Calculated properties

Crystal; Space group; System; Theory; Remark; Result
2H beta-gallium selenide; -; -; PBE+D3(BJ); -; lowest optical phonon at the zone centre (negative if imaginary) 20.45 cm⁻¹
L12 Pd3Fe; -; -; PET-OMat-S (machine-learned potential); -; lowest optical phonon at the zone centre (negative if imaginary) 128.9 cm⁻¹
NbMoN2; P-6; -; SevenNet-l3i5 (machine-learned potential); -; lowest optical phonon at the zone centre (negative if imaginary) 72.68 cm⁻¹
Sc3InYN5; I4mm, no. 107; -; PET-OMAD-S (machine-learned potential); -; lowest optical phonon at the zone centre (negative if imaginary) 103.1 cm⁻¹
CdI2-type magnesium iodide; -; (0001) biaxial strain, ε = +1.2%; vdW-DF2; -; lowest optical phonon at the zone centre (negative if imaginary) 61.47 cm⁻¹
ordered Rb0.5K0.5DyS2; C2/m, no. 12; -; PET-OMat-S (machine-learned potential); -; lowest optical phonon at the zone centre (negative if imaginary) 69.51 cm⁻¹
GaNbC2; P6_3mc, no. 186; (11-20) biaxial strain, ε = +1.5%; MACE-MPA-0 (machine-learned potential); doubtful: it relaxed to a cell whose proportions differ from the given one's by over 8%; lowest optical phonon at the zone centre (negative if imaginary) 81.79 cm⁻¹
ordered AlP0.5As0.5; C2, no. 5; -; GGA-PBE; -; "lowest optical phonon at the zone centre (negative if imaginary) 97.89 cm⁻¹; mean electronic relative permittivity 8.783; long-wavelength refractive index (mean over directions) 2.964"